* hydrogen-terminated Si(110) surface, band of the Si-H stretch of SiH bonded to Ge and two Si (one mode per cell) at the reacting site after the step H* + H* → H2(g) (at two bonded surface atoms (Si-H and Ge-H)), computational cell 1.3 nm² in area: r²SCAN+rVV10 (remark: not checked against measurements; this method's intensities are noisy on Si and Ge, and weak ones by twofold or more; the product may have lower forms) IR intensity per cell with the field normal to the surface 12 km/mol
* amorphous SiO₂ surface carrying 4.1 × 10¹⁴ OH/cm², band of the umbrella of CH3 bonded to Si (mixed with the rock of CH3 bonded to N; 2 modes per cell) at the reacting site before the step O-H* + O-SiMe2(NMe2)* → (O)2SiMe2* + HNMe2 (earlier: SiMe2(NMe2)2 binds at O-H and loses NMe2 as HNMe2), computational cell 1.5 nm² in area: PBEsol (remark: not checked against measurements; one small patch, and a learned potential made the glass; rough, from few k-points) integrated IR absorption intensity per cell, summed over both in-plane polarisations 70 km/mol
* β-Si₃N₄(0001) with NH₂ and NH coverages of 6.0 and 6.0 nm⁻², band of the rock of NH2 bonded to Si (one mode per cell) at the reacting site after the step N-MoCl4* + NH3 → N-MoCl3(NH2)* + HCl (earlier: MoCl5 binds at N-H and loses Cl as HCl; one surface proton had also moved), computational cell 1.5 nm² in area: PBEsol (remark: not checked against measurements; the product may have lower forms; less sure, as it couples to atoms that were held) IR intensity per cell with the field normal to the surface 0.6 km/mol